{"formula": "the gas-phase dissociative ionization e⁻ + BMe3(SMe2) → BMe2(SMe2)⁺ + CH3 + 2 e⁻", "xc": "ωB97M-V//ωB97X-D3(BJ)", "remark": "not checked against measurements", "thermochemical threshold Eth(0 K) [eV]": 8.65}